* monoclinic Ca3Hf2TaN6 in C2/m, No. 12: DFT-PBEsol mean atomic volume 12.4 Å³/atom
* tetragonal TaNb4CN4 in I4mm, No. 107: PBEsol+DMFT calculated band gap 0.00 eV
* tetragonal YAgSe2(001) in P-421m, No. 113, slab thickness = 12.8 Å: rSCAN calculated band gap 1.90 eV
* tetragonal ScTiNi2(110) in P4/mmm, No. 123, slab thickness = 6.4 Å: DFT-PBEsol work function φ 3.70 eV
* MnBiSe2Br, (001)-oriented film, approximately 13 Å thick: DFT-PBEsol (remark: not the ground state) lattice parameter a 3.982 angstrom, lattice constant b 9.763 angstrom, ⟨dNN⟩ 2.630 angstrom, distance between the outermost atomic planes 11.13 angstrom
* tetragonal BaZnIn3 in I4mm, No. 107: DFT-HSE06 electronic DOS in a window of about ±0.2 eV centered on the Fermi energy 0.311 states/eV per atom
* Mg2Cd2ZnS5 in Cm, (010) surface, 6.0 Å film: DFT-PBEsol calculated band gap 2.42 eV
* monoclinic RbCuTe3 in C2/c, No. 15, palladium replacing copper (Pd_Cu), substitution level 1/6: rev-vdW-DF2 (remark: doubtful: it includes the strain energy of another functional's geometry) substitution energy -0.30 eV
* tetragonal Ca2PtAu(110) in P4/mmm, No. 123, slab thickness = 7.4 Å: DFT-r2SCAN ⟨dNN⟩ 2.972 angstrom, film thickness (nucleus to nucleus) 5.038 angstrom, shortest interatomic contact 2.856 angstrom
* trigonal Ti6Al2O in P-3m1, No. 164: PBEsol+DMFT maximum long-time d-shell magnetic moment in the paramagnetic phase 0.227 μ_B, highest instantaneous on-site magnetic moment of the d electrons 1.649 μ_B, quasiparticle mass enhancement factor m*/mb 1.288
* trigonal Al3B3N3Sb2P in P31m, No. 157: DFT-PBEsol excess enthalpy over a mechanical mixture of P3m1 AlBNP and P3m1 AlBNSb -3.763 meV/atom
* orthorhombic PuOsB4 in Cmmm, No. 65: DFT-HSE06 (remark: not the ground state) calculated band gap 0.00 eV